{"compound": "TaRuCo", "space_group": "P6₃/mmc, #194", "system": "at a pressure of 6 GPa", "method": "SG4", "remark": "without LO-TO splitting", "highest-frequency Γ mode without LO–TO splitting [cm-1]": 284}